Simulation summary

1. AlIrSc₂ (space group P4/mmm): DFT (LDA) (remark: doubtful: it includes the strain energy of another functional's geometry) formation enthalpy -0.75 eV/atom
2. ordered Mo₀.₅W₀.₅Pt₃Cu₂ (space group I4/mmm): optPBE-vdW formation enthalpy -0.23 eV/atom
3. Sr6PtBi2 (space group P-62m): DFT-PBEsol formation enthalpy -0.69 eV/atom
4. BiPd₄InSb₂ (space group Imm2): vdW-DF-cx (remark: doubtful: it includes the strain energy of another functional's geometry) formation enthalpy -0.34 eV/atom
5. Ga₂InBAs₄ (space group Cm): DFT-HSE06 formation enthalpy -0.18 eV/atom
6. SnHgCu₂S₂Se₂ (space group Fmm2): PBEsol+D3(BJ) (remark: doubtful: it includes the strain energy of another functional's geometry) formation enthalpy -0.27 eV/atom
7. ordered Ba₀.₂₅Sr₀.₇₅S (space group P6₃/mmc): DFT-r2SCAN formation enthalpy -2.33 eV/atom
8. ordered In₀.₂₅Ga₀.₇₅As (space group Pm3̄m): DFT-r2SCAN formation enthalpy -0.03 eV/atom